Calculated properties

| Compound | Symmetry | Theory | Remark | ΔH_mix relative to MgPbSSe (C2/m) and MgPbTeSe (C2/m) [meV/atom] |
|---|---|---|---|---|
| ordered MgPbTe₀.₇₅S₀.₂₅Se | P1, #1 | LAK | doubtful: it includes the strain energy of another functional's geometry | 3.972 |